Calculated properties

With r²SCANh, we obtain for ordered LiTa₀.₇₅Nb₀.₂₅O₃ (space group R3) a volume per atom of 10.4 Å³ per atom.
With DFT-r2SCAN, we obtain for Sr₂ZnSi₃ (space group Imm2) (spin-orbit: if heavy) an α²F-weighted log-average phonon energy from r2SCAN, including any correction for SOC of 17.7 meV, a clean-limit λ_L (r2SCAN, SOC-corrected where applicable) of 62 nm, a ξ_0 (clean limit, r2SCAN + any SOC correction) of 287 nm, a relative width of the superconducting gap distribution on the Fermi surface in r2SCAN, with any spin-orbit coupling correction of 66 % and a λ_ep⟨(ħω)²⟩ in r²SCAN, including any correction for spin–orbit coupling of 280 meV².